DFT results

Compound & Symmetry & System & measured & Functional & Remark & Formation energy [eV per atom] \\
\hline
AuInO₂ & No. 123 & - & - & vdW-DF2 & doubtful: it includes the strain energy of another functional's geometry & -0.34 \\
Ag₂MgS₄Si & No. 39 & - & - & MACE-MPA-0 (machine-learned potential) & - & -0.65 \\
In₄SSeTe₂ & No. 156 & - & - & PBE+D3(BJ) & - & -0.38 \\
siderite (iron carbonate) & - & FM spin arrangement & FeCO3 (siderite, R-3c): formation enthalpy -1.55 eV/atom (298 K) & DFT-PBEsol & - & -1.23 \\
Ca₂Cl₂CrO₂ & No. 139 & - & - & DFT-PBEsol & not the ground state & -2.29 \\
La₂NbO₇Ti & No. 40 & - & - & DFT (LDA) & - & -3.50 \\
NbWGe2Si2 & Amm2 & - & - & DFT-PBE & - & -0.24 \\
rutile-type silica & - & - & formation enthalpy -874.4 kJ/mol (stishovite, 298 K) & DFT-PBE & doubtful: it includes the strain energy of another functional's geometry & -2.57 \\